Computed values

Formula & Symmetry & Theory & Remark & E$_{f}$ [eV/atom] \\
\hline
TiSiC$_{2}$ & R3m, #160 & HSE & doubtful: it includes the strain energy of another functional's geometry & 0.4 \\